We ran DFT (PBEsol) on monoclinic Bi1 F1 O3 S1 (010) [P2₁/m] (3.5 Å thick film) and found that its calculated minimum vertical band gap is 2.003 eV.
When a neutral Te-on-Pd antisite defect (site 4 of 4) in tetragonal Ni2 Pd9 Te1 [P4/mmm] (24 atoms per supercell) is calculated with DFT (PBEsol), the density of states within about 0.4 eV of the Fermi energy is 1.246 states/eV per atom, the DOS spin polarization near E_F is -22.74 % and the largest local spin magnetic moment μ_spin is 0.661 μB.
We ran DFT-LDA on W on the Zn site in hexagonal Te1 Zn1 [P6₄22] (1-in-12 replacement) (remark: doubtful: it includes the strain energy of another functional's geometry) and found that its substitution energy is 4.7 eV.
We ran BEEF-vdW on a neutral missing Ag atom in tetragonal Ag1 Co2 Cu1 [I4/mmm] (36-site supercell, all Δμ = 0 relative to the elemental phases) (remark: doubtful: it includes the strain energy of another functional's geometry) and found that its E_f is 0.4 eV.
When Cu substituting for Ru in W2RuNi [P4/mmm] (1 in 8) is calculated with DFT (PBEsol), the substitution energy is 0.9 eV.
We ran DFT (PBEsol) on a neutral Ag-on-Cu antisite in Sr2AgCuAs2 [P-6m2] (24-atom cell, from the pure elements) and found that its E_f is -0.1 eV.
We ran r2SCAN meta-GGA on the (110) surface of FePtCu2 [P4mm] (3.8 Å film) and found that its electron work function is 4.9 eV.
When orthorhombic V13 W3 [Amm2] is calculated with r2SCAN+SOC, the density of states within about 0.4 eV of the Fermi energy is 1.363 states/eV per atom.